{"compound": "bare Cu(111)", "system": "ordered monolayer of the thiol C12H26S (R-SH → RS* + ½ H2, R = dodecyl), 3.64 molecules per nm², 1 per cell", "method": "rev-vdW-DF2", "remark": "not checked against measurements; without the metal adatoms that real thiolates bind", "average reaction energy per adsorbate (uncoated surface and gas as reference, negative = favourable) [eV]": -2.07, "monolayer formation energy per unit area from the uncoated surface and the gas (negative if favourable) [eV/nm²]": -7.6}